Calculated properties

| compound | symmetry | theory | result |
|---|---|---|---|
| GaSiO3 | P-31m | r²SCAN | ρ_calc 4.24 g cm⁻³; energy relative to competing phases 59 meV atom⁻¹; atomization energy per atom 5.67 eV atom⁻¹ |
| Zr16SnSi7 | I422 | r²SCAN | ρ_calc 6.19 g cm⁻³; energy relative to competing phases 23 meV atom⁻¹; atomization energy per atom 6.07 eV atom⁻¹; DOS(EF) 0.46 per eV per atom |